Computed values

Formula; Case; Method; Remark; Result
orthorhombic Pmc2₁ MgZnO2 with In at 1.3×10²¹ cm⁻³ on 6.25% of Mg sites; neutral dopants arranged periodically in an ordered alloy, fixed undoped r2SCAN cell, without spin-orbit interaction; r²SCAN; the same calculation in HSE06 missed its lab check; "optical effective mass along a (undoped host with as many electrons in rigid bands) 0.496 m_e; optical effective mass along b (undoped host with as many electrons in rigid bands) 0.516 m_e; optical effective mass along c (undoped host with as many electrons in rigid bands) 0.505 m_e"
one additional Ni atom in normal-density a-SiO2 (bond-switching model); charge 0 e, most stable site in each amorphous cell, cell-averaged; r²SCAN; "this method missed its lab check; the glass is a bond-switching model"; distance from Ni to its nearest atom 1.77 Å